Calculated properties

Formula; Symmetry; Functional; min. optical phonon freq. at Γ (imag. as negative) [1/cm]; Basal-plane ρe-ph at 300 K [uOhm cm]; Phonon-limited electrical resistivity ρc at 300 K [uOhm cm]; λ; Average distance an electron travels between collisions at 300 K [nm]
YMo2Al4; I4/mmm, no. 139; PBEsol; 124.0; 21.17; 31.76; 0.274; 7.477